crystal; system; method; remark; molecular ΔE_ads (negative for binding) [eV]
amorphous SiO₂ film surface with an areal OH density of 4.1/nm²; "(2,4-dimethylpentadienyl)(ethylcyclopentadienyl)ruthenium adsorbed on a full inhibitor layer of (dimethylamino)trimethylsilane (bound by SiMe3(NMe2) + H* → SiC3H9* + C2H7N; 2.8 per nm²), A = 1.45 nm² per cell"; rev-vdW-DF2//r2SCAN+rVV10; "not checked against measurements; one patch of a glass that a learned potential made; the slab has a lower form"; -0.47
amorphous Si3N4 with 4.3 NH2 and 4.3 NH per nm²; "RuO4 adsorbed on a full inhibitor layer of acetylacetone (enol) (bound by Hacac + NH2* → C5H7O2* + NH3; 3.4 per nm²), less one molecule per cell,, 1.16 nm² cell"; rev-vdW-DF2//r2SCAN+rVV10; "not checked against measurements; one patch of a glass that a learned potential made; the slab has a lower form"; -0.48
clean W(110); "tetrakis(dimethylamido)zirconium adsorbed on a full inhibitor layer of butanethiol (bound by BuSH → C4H9* + S* + ½ H2; 2.7 per nm²), A = 1.48 nm² per cell"; r2SCAN+rVV10; not checked against measurements; -0.56
clean Ru(0001); (tert-butylimido)tris(dimethylamido)tantalum adsorbed, A = 1.01 nm² per cell; RPBE//r2SCAN+rVV10; "not checked against measurements; crowded by its periodic images"; 0.76